Computed values

HSE06 predicts that a substitutional Cd impurity at the Al site (Cd_Al) in hexagonal Sc2RuAl3 (space group P6_3/mmc) (doped with 5.56% cadmium) (remark: doubtful: the average over energy may be far from the value at the Fermi level itself, and can even change the other way) has a density of states within about 0.4 eV of the Fermi energy of 0.447 states/eV per atom.

PBEsol gives a neutral vacant Mo site (Va_Mo) (site 3 of 3) in orthorhombic W4Mo3CrC8 (space group Amm2) (cell size N_atoms = 32) a density of states within about 0.4 eV of the Fermi energy of 0.309 states/eV per atom.

LDA predicts that a neutral C vacancy in Ge3Si2C (space group P3m1) (24-atom cell) has a density of states within about 0.4 eV of the Fermi energy of 0.211 states/eV per atom.

PBEsol predicts that a neutral vacant vanadium site (Va_V) (site 5 of 5) in orthorhombic V12CuGe3 (space group Pmmm) (cell size N_atoms = 32) has a density of states within about 0.4 eV of the Fermi energy of 1.212 states/eV per atom.

r2SCAN predicts that Sn substituting for Al (next to 2 Al, 4 B and 8 Fe) in Fe4Al3B2 (space group P4/mmm) (1 in 12) has a density of states within about 0.4 eV of the Fermi energy of 0.428 states/eV per atom.

r2SCAN predicts that a neutral vacant Al site (Va_Al) in tetragonal LaMn2Al2C (space group P4/mmm) (cell size N_atoms = 24) (remark: doubtful: the cell may not be fully relaxed) has a density of states within about 0.4 eV of the Fermi energy of 0.540 states/eV per atom, a DOS spin polarization near EF of 15.13 %, a net spin magnetisation per cell of 20.38 μ_B and a maximum local spin moment of 2.759 μ_B.

vdW-DF2 gives a neutral vacant P site (Va_P) (next to 2 Sc and 4 Y) in tetragonal Y4ScP5 (space group I4/m) (cell size N_atoms = 30) a density of states within about 0.4 eV of the Fermi energy of 0.229 states/eV per atom.

HSE06 predicts that a substitutional Si impurity at the Al site (Si_Al) in orthorhombic BaMg5Al2 (space group Immm) (site fraction 1/16) has a density of states within about 0.4 eV of the Fermi energy of 0.349 states/eV per atom.

mBEEF predicts that Pb substituting for In in Ca2PdIn (space group P4/mmm) (1 in 8) has a density of states within about 0.4 eV of the Fermi energy of 0.488 states/eV per atom.

PBEsol gives a substitutional Ga impurity at the Si site (Ga_Si) in orthorhombic W2Si (space group Fddd) (site fraction 1/12) a density of states within about 0.4 eV of the Fermi energy of 0.507 states/eV per atom.

SCAN predicts that Ta3V2Pd (space group Cmmm) has a density of states within about 0.4 eV of the Fermi energy of 0.949 states/eV per atom.

HSE06 predicts that Ga4NAs3 (space group Amm2) has a density of states within about 0.4 eV of the Fermi energy of 0.083 states/eV per atom.

PBEsol gives a substitutional Sb impurity at the Si site (Sb_Si) in B2 ruthenium monosilicide (site fraction 1/16) (remark: doubtful: the average over energy may be far from the value at the Fermi level itself, and can even change the other way) a density of states within about 0.4 eV of the Fermi energy of 0.246 states/eV per atom.

SOGGA predicts that tetragonal LaCu4P3 (space group P4/mmm) has a density of states within about 0.4 eV of the Fermi energy of 0.354 states/eV per atom.

mBEEF gives Pt9AuCu2 (space group P4/mmm) a density of states within about 0.4 eV of the Fermi energy of 0.848 states/eV per atom.

r2SCAN+rVV10 gives tetragonal CoNiCu3Al5 (space group P4mm) a density of states within about 0.4 eV of the Fermi energy of 0.202 states/eV per atom, a DOS spin polarization near EF of 8.82 % and a maximum local spin moment of 0.862 μ_B.

HISS gives a substitutional Mn impurity at the Ni site (Mn_Ni) (next to 6 Te) in trigonal Ni2SbTe3 (space group P-3m1) (site fraction 1/12) (remark: doubtful: the cells may be in different spin or electronic states, so their differences needn't come from the stated change) a density of states within about 0.4 eV of the Fermi energy of 0.345 states/eV per atom.

PBEsol gives a neutral Ir-on-Al antisite in Mo3IrPtAl3 (space group R3) (32-atom cell) a density of states within about 0.4 eV of the Fermi energy of 0.803 states/eV per atom.

PBEsol gives Sr2LaF8 (space group Immm) a density of states within about 0.4 eV of the Fermi energy of 0.454 states/eV per atom, a G_Hill of 35.11 GPa, a Hill-averaged Young's modulus of 90.23 GPa, a Poisson's ratio from the Hill-averaged bulk and shear moduli of 0.285, an aggregate compressional wave velocity VP of 4.754 km s⁻¹ and a transverse sound velocity vt of the polycrystalline aggregate of 2.607 km s⁻¹.

r2SCAN gives trigonal Mg9CdAu6 (space group P-31m) (dopants far apart) a density of states within about 0.4 eV of the Fermi energy of 0.309 states/eV per atom and a pairwise interaction energy ΔE_int (positive = repulsive) of -0.025 eV.

r2SCAN gives Au substituting for Ni (site 3 of 3) in NbNi7 (space group P-6m2) (1 in 21) a density of states within about 0.4 eV of the Fermi energy of 1.292 states/eV per atom.

PBEsol predicts that Fe substituting for Cr in CrN (space group I4/m) (1 in 12) has a density of states within about 0.4 eV of the Fermi energy of 0.694 states/eV per atom.

AM05 gives Sn substituting for Al in WAl12 (space group Im-3) (1 in 24) a density of states within about 0.4 eV of the Fermi energy of 0.315 states/eV per atom.

r2SCAN gives Hf2Co3Al (space group P63/mmc) a density of states within about 0.4 eV of the Fermi energy of 0.810 states/eV per atom, a G_Hill of 79.64 GPa, a Hill-averaged Young's modulus of 208.9 GPa, a c11 of 345.6 GPa, a c12 of 84.82 GPa and a c13 of 120.0 GPa.

MS-PBEl gives neutral In on the Pd site (In_Pd) in tetragonal HfPd2In (space group P4/mmm) (cell size N_atoms = 32) a density of states within about 0.4 eV of the Fermi energy of 0.418 states/eV per atom.

LDA predicts that a substitutional P impurity at the N site (P_N) (site 4 of 4) in rhombohedral Hf2Ti5N7 (space group R-3m) (doped with 14.3% phosphorus) has a density of states within about 0.4 eV of the Fermi energy of 0.431 states/eV per atom.

PBEsol predicts that neutral Sn on the Au site (Sn_Au) in trigonal AuCu3Sn2Bi2 (space group P3m1) (cell size N_atoms = 32) has a density of states within about 0.4 eV of the Fermi energy of 0.381 states/eV per atom.

MS-B86bl predicts that tetragonal Pd2AgZn (space group P4/mmm) has a density of states within about 0.4 eV of the Fermi energy of 0.257 states/eV per atom.

PBEsol predicts that tetragonal BaCaRh2Ge2 (space group P4mm) has a density of states within about 0.4 eV of the Fermi energy of 0.540 states/eV per atom.

HSE06 predicts that a neutral Pt-on-Ir antisite in IrPt7 (space group Fm-3m) (32-atom cell) has a density of states within about 0.4 eV of the Fermi energy of 1.183 states/eV per atom.

r2SCAN+SOC predicts that tetragonal Ru6RhAl7 (space group P4/mmm) has a density of states within about 0.4 eV of the Fermi energy of 0.658 states/eV per atom.

PBEsol predicts that a substitutional Nb impurity at the Mo site (Nb_Mo) in cubic Ba2MoCrO6 (space group Fm-3m) (site fraction 1/4) has a density of states within about 0.4 eV of the Fermi energy of 0.212 states/eV per atom, a DOS spin polarization near EF of -69.87 %, a net spin magnetisation per cell of 9 μ_B and a maximum local spin moment of 2.138 μ_B.